Calculated properties

## B1 C2 Cs1 F8 [P2₁/m, No. 11]
r2SCAN meta-GGA results
calculated density: 2.95 g/cm3
energy above the lowest-energy combination of other phases: 310 meV per atom
crystal binding energy relative to isolated atoms: 4.58 eV/atom

## Co17 Ni12 [I4̄3m, No. 217]
r2SCAN meta-GGA results
calculated density: 9.01 g/cm3
energy above the lowest-energy combination of other phases: 100 meV per atom
crystal binding energy relative to isolated atoms: 4.62 eV/atom
N(EF): 0.87 per eV per atom

## Cu2 Hf1 S5 Sr2 [C2/m, No. 12]
r2SCAN meta-GGA results
calculated density: 5.16 g/cm3
energy above the lowest-energy combination of other phases: -25 meV per atom
crystal binding energy relative to isolated atoms: 4.88 eV/atom

## strontium aluminate (SrAl₂O₄) [R3̄m, No. 166]
r2SCAN meta-GGA results
calculated density: 2.38 g/cm3
energy above the lowest-energy combination of other phases: 134 meV per atom
crystal binding energy relative to isolated atoms: 6.10 eV/atom

## B1 Hf1 Rh3 [Pm3̄m, No. 221]
r²SCAN+rVV10 results
calculated density: 12.13 g/cm3
energy above the lowest-energy combination of other phases: 51 meV per atom
crystal binding energy relative to isolated atoms: 6.90 eV/atom
N(EF): 0.02 per eV per atom

## Zr6CuBi2 [P-62m]
r2SCAN meta-GGA results
calculated density: 8.46 g/cm3
energy above the lowest-energy combination of other phases: -36 meV per atom
crystal binding energy relative to isolated atoms: 5.10 eV/atom
N(EF): 0.76 per eV per atom

## Cs1 Lu1 S3 Zn1 [Cmcm, No. 63]
r2SCAN meta-GGA results
calculated density: 4.90 g/cm3
energy above the lowest-energy combination of other phases: -31 meV per atom
crystal binding energy relative to isolated atoms: 4.31 eV/atom

## Ba2 Pt3 [Cmce, No. 64]
r2SCAN meta-GGA results
calculated density: 11.32 g/cm3
energy above the lowest-energy combination of other phases: -28 meV per atom
crystal binding energy relative to isolated atoms: 5.11 eV/atom
N(EF): 0.26 per eV per atom

## Ba5 In4 S7 Te4 [Imm2, No. 44]
r²SCAN+rVV10 results
calculated density: 4.94 g/cm3
energy above the lowest-energy combination of other phases: 1 meV per atom
crystal binding energy relative to isolated atoms: 4.23 eV/atom

## Ca1 Cl32 Li24 Mn3 [I4/mmm, No. 139]
r²SCAN+U results
calculated density: 2.27 g/cm3
energy above the lowest-energy combination of other phases: 11 meV per atom

## Ir3 Ru1 [I4/mmm, No. 139]
r2SCAN meta-GGA results
calculated density: 20.08 g/cm3
energy above the lowest-energy combination of other phases: 4 meV per atom
crystal binding energy relative to isolated atoms: 6.93 eV/atom
N(EF): 0.83 per eV per atom

## C2 Nb1 Zr1 [R3̄m, No. 166]
DFT (PBEsol) results
calculated density: 7.33 g/cm3
energy above the lowest-energy combination of other phases: -3 meV per atom
N(EF): 0.31 per eV per atom

## tetratin triphosphide (Sn₄P₃) [R3̄m, No. 166]
r2SCAN meta-GGA results
calculated density: 5.78 g/cm3
energy above the lowest-energy combination of other phases: 35 meV per atom
crystal binding energy relative to isolated atoms: 3.32 eV/atom
N(EF): 0.24 per eV per atom
observed: density = 5.87 g/cm³ (As3Sn4 type, X-ray diffraction)

## cadmoindite (cadmium indium sulfide)
r²SCAN+rVV10 results
calculated density: 4.86 g/cm3
energy above the lowest-energy combination of other phases: -43 meV per atom
crystal binding energy relative to isolated atoms: 3.51 eV/atom
observed: density = 4.93 g/cm³ (spinel)

## Cs2 O3 Sn2 [Pnma, No. 62]
r2SCAN meta-GGA results
calculated density: 4.71 g/cm3
energy above the lowest-energy combination of other phases: -68 meV per atom
crystal binding energy relative to isolated atoms: 3.92 eV/atom
observed: density = 4.84 g/cm³ (orthorhombic)

## ZnBeTe2 [I-42d]
r²SCAN+rVV10 results
calculated density: 5.46 g/cm3
energy above the lowest-energy combination of other phases: 6 meV per atom
crystal binding energy relative to isolated atoms: 3.14 eV/atom

## Hg3CdTe4 [P-43m]
r²SCAN+rVV10 results
calculated density: 7.32 g/cm3
energy above the lowest-energy combination of other phases: 4 meV per atom
crystal binding energy relative to isolated atoms: 1.94 eV/atom

## Mn7 Mo8 O48 Sn1 Sr16 [P1̄, No. 2]
r²SCAN+U results
calculated density: 5.54 g/cm3
energy above the lowest-energy combination of other phases: 5 meV per atom

## InNbO3 [R3m]
r2SCAN meta-GGA results
calculated density: 6.19 g/cm3
energy above the lowest-energy combination of other phases: 179 meV per atom
crystal binding energy relative to isolated atoms: 5.63 eV/atom

## Nb15 O64 Sr24 Te1 [R3m, No. 160]
r2SCAN meta-GGA results
calculated density: 4.72 g/cm3
energy above the lowest-energy combination of other phases: 81 meV per atom
crystal binding energy relative to isolated atoms: 6.18 eV/atom

## Ge1 O6 Te1 Zn1 [P312, No. 149]
r2SCAN meta-GGA results
calculated density: 6.19 g/cm3
energy above the lowest-energy combination of other phases: 9 meV per atom
crystal binding energy relative to isolated atoms: 4.17 eV/atom

## Bi2Sn4Se7 [C2/m]
r²SCAN+rVV10 results
calculated density: 6.49 g/cm3
energy above the lowest-energy combination of other phases: 58 meV per atom
crystal binding energy relative to isolated atoms: 3.32 eV/atom
N(EF): 0.06 per eV per atom
observed: Bi2Sn4Se7 (cubic, Fm-3m): density = 6.581 g/cm³ (calculated from X-ray cell)

## In3 Mg9 Sr1 [C2/m, No. 12]
r2SCAN meta-GGA results
calculated density: 3.40 g/cm3
energy above the lowest-energy combination of other phases: 32 meV per atom
crystal binding energy relative to isolated atoms: 2.02 eV/atom
N(EF): 0.36 per eV per atom

## Ca1 Pd2 Sc1 [P4/mmm, No. 123]
r2SCAN meta-GGA results
calculated density: 6.27 g/cm3
energy above the lowest-energy combination of other phases: -7 meV per atom
crystal binding energy relative to isolated atoms: 4.39 eV/atom
N(EF): 0.53 per eV per atom

## Ac1 Ga3 Zn1 [I4mm, No. 107]
r²SCAN+rVV10 results
calculated density: 8.04 g/cm3
energy above the lowest-energy combination of other phases: -7 meV per atom
crystal binding energy relative to isolated atoms: 3.50 eV/atom
N(EF): 0.26 per eV per atom

## 1T-zirconium disulfide [P3̄m1, No. 164]
r2SCAN meta-GGA results
calculated density: 3.58 g/cm3
energy above the lowest-energy combination of other phases: -62 meV per atom
crystal binding energy relative to isolated atoms: 5.66 eV/atom
observed: density = 3.87 g/cm³ (hexagonal), cohesive energy = 5.98 eV per atom (heats of formation)

## Bi7 Cs3 Se12 [Cm, No. 8]
r²SCAN+rVV10 results
calculated density: 6.43 g/cm3
energy above the lowest-energy combination of other phases: 3 meV per atom
crystal binding energy relative to isolated atoms: 3.12 eV/atom

## Mo15 O48 Te1 Y16 [P1̄, No. 2]
HSE06 hybrid DFT results
calculated density: 6.37 g/cm3

## O31 Pt16 [Cm, No. 8], spin polarization neglected
r2SCAN meta-GGA results
calculated density: 11.75 g/cm3
crystal binding energy relative to isolated atoms: 4.39 eV/atom

## Ba15 O64 Sn1 Ti24 [Cm, No. 8]
r2SCAN meta-GGA results
calculated density: 4.81 g/cm3
energy above the lowest-energy combination of other phases: 74 meV per atom
crystal binding energy relative to isolated atoms: 6.43 eV/atom

## Ca3 Si4 Sr1 [Pmm2, No. 25]
r2SCAN meta-GGA results
calculated density: 2.69 g/cm3
energy above the lowest-energy combination of other phases: 10 meV per atom
crystal binding energy relative to isolated atoms: 3.92 eV/atom
N(EF): 0.35 per eV per atom

## La2GaN3 [C2/c]
r²SCAN+rVV10 results
calculated density: 6.99 g/cm3
energy above the lowest-energy combination of other phases: -33 meV per atom
crystal binding energy relative to isolated atoms: 5.65 eV/atom
observed: La2GaN3 (phase not stated): density = 6.97 g/cm³ (167 K, calculated from X-ray cell)